Calculated properties

the CeRh$_{3}$B$_{2}$ (20$\bar{2}$1) surface [P6/mmm, No. 191] was studied in r²SCAN, where its work function Φ equals 3.6 eV. SrNb$_{2}$O$_{6}$ [Pm$\bar{3}$, No. 200] was studied in r²SCAN+rVV10, where its net magnetic moment μ equals 0.0 Bohr magnetons per atom. Zr$_{6}$N [P$\bar{3}$m1, No. 164] was studied in r²SCAN, where its crystal density equals 6.52 g/cc, its energy above the convex hull of competing phases equals 43 meV per atom, its E$_{coh}$ equals 6.11 eV/atom and its D(E$_{F}$) equals 0.79 per eV per atom. Sc$_{4}$Pt$_{3}$Ga [R$\bar{3}$m, No. 166] was studied in r²SCAN, where its volume per atom equals 18 Å3/atom.